Sr₃IO₆ in #148
functional: r²SCAN shifted to the HSE06 gap
calculated onset above band gap: 0.52 eV
onset of direct absorption at 10 per μm: 3.65 eV
direct absorption at 589 nm: 0.00 per μm
efficiency of an ideal solar cell 0.5 μm thick by direct absorption: 4.8 %

Ag₂HgSiSeS₃ in #8
functional: r²SCAN shifted to the HSE06 gap
calculated onset above band gap: 0.26 eV
onset of direct absorption at 10 per μm: 2.70 eV
direct absorption at 589 nm: 4.2 per μm
efficiency of an ideal solar cell 0.5 μm thick by direct absorption: 23.9 %

La₃NS₃ in #62
functional: r²SCAN shifted to the HSE06 gap
calculated onset above band gap: 0.63 eV
onset of direct absorption at 10 per μm: 3.34 eV
direct absorption at 589 nm: 0.00 per μm
efficiency of an ideal solar cell 0.5 μm thick by direct absorption: 6.7 %

babingtonite (Ca₂Fe₂Si₅O₁₄(OH))
functional: r²SCAN+U shifted to the HSE06 gap
calculated onset above band gap: 0.01 eV
onset of direct absorption at 10 per μm: 4.85 eV
direct absorption at 589 nm: 0.00 per μm
efficiency of an ideal solar cell 0.5 μm thick by direct absorption: 5.7 %

BaCaTe2 in P63/mmc
functional: r²SCAN+rVV10 shifted to the HSE06 gap
calculated onset above band gap: 0.83 eV
onset of direct absorption at 10 per μm: 3.06 eV
direct absorption at 589 nm: 0.00 per μm
efficiency of an ideal solar cell 0.5 μm thick by direct absorption: 4.1 %

BaMgMnTe3 in Cmcm
functional: r²SCAN+rVV10 shifted to the HSE06 gap
calculated onset above band gap: 0.42 eV
onset of direct absorption at 10 per μm: 2.96 eV
direct absorption at 589 nm: 0.00 per μm
efficiency of an ideal solar cell 0.5 μm thick by direct absorption: 12.4 %

Ca₅MgTe₆ in #12
functional: r²SCAN shifted to the HSE06 gap+SOC
calculated onset above band gap: 0.72 eV
onset of direct absorption at 10 per μm: 3.38 eV
direct absorption at 589 nm: 0.00 per μm
efficiency of an ideal solar cell 0.5 μm thick by direct absorption: 4.7 %

Cu2ZnSnS4 in Pmn21
functional: r²SCAN shifted to the HSE06 gap
calculated onset above band gap: 0.07 eV
onset of direct absorption at 10 per μm: 2.32 eV
direct absorption at 589 nm: 8.0 per μm
efficiency of an ideal solar cell 0.5 μm thick by direct absorption: 31.2 %

MnS₂ in #186
functional: r²SCAN+rVV10 shifted to the HSE06 gap
calculated onset above band gap: 0.41 eV
onset of direct absorption at 10 per μm: 1.44 eV
direct absorption at 589 nm: 29 per μm
efficiency of an ideal solar cell 0.5 μm thick by direct absorption: 17.7 %

Ca₆AsP₂Br₃ in #12
functional: r²SCAN+rVV10 shifted to the HSE06 gap
calculated onset above band gap: 0.29 eV
onset of direct absorption at 10 per μm: 2.82 eV
direct absorption at 589 nm: 0.00 per μm
efficiency of an ideal solar cell 0.5 μm thick by direct absorption: 10.1 %

Pb3In2Br8 in C2/m
functional: r²SCAN shifted to the HSE06 gap+SOC
calculated onset above band gap: 0.02 eV
onset of direct absorption at 10 per μm: 2.98 eV
direct absorption at 589 nm: 0.00 per μm
efficiency of an ideal solar cell 0.5 μm thick by direct absorption: 12.6 %

KPtAtO₆ in #149
functional: r²SCAN shifted to the HSE06 gap
calculated onset above band gap: 0.24 eV
onset of direct absorption at 10 per μm: 2.34 eV
direct absorption at 589 nm: 0.00 per μm
efficiency of an ideal solar cell 0.5 μm thick by direct absorption: 13.6 %

BaSrMgAs₂ in #36
functional: r²SCAN+rVV10 shifted to the HSE06 gap
calculated onset above band gap: 0.15 eV
onset of direct absorption at 10 per μm: 2.32 eV
direct absorption at 589 nm: 4.5 per μm
efficiency of an ideal solar cell 0.5 μm thick by direct absorption: 24.8 %

Sr₄BiPI₂ in #10
functional: r²SCAN shifted to the HSE06 gap+SOC
calculated onset above band gap: 0.30 eV
onset of direct absorption at 10 per μm: 2.36 eV
direct absorption at 589 nm: 6.6 per μm
efficiency of an ideal solar cell 0.5 μm thick by direct absorption: 26.5 %

Sr2LaWO6 in P-1
functional: r²SCAN+U shifted to the HSE06 gap
calculated onset above band gap: 0.44 eV
onset of direct absorption at 10 per μm: 1.13 eV
direct absorption at 589 nm: 0.22 per μm
efficiency of an ideal solar cell 0.5 μm thick by direct absorption: 6.1 %

Mn₂V₂O₇ in #14
functional: r²SCAN+U shifted to the HSE06 gap
calculated onset above band gap: 0.05 eV
onset of direct absorption at 10 per μm: 2.85 eV
direct absorption at 589 nm: 0.00 per μm
efficiency of an ideal solar cell 0.5 μm thick by direct absorption: 8.4 %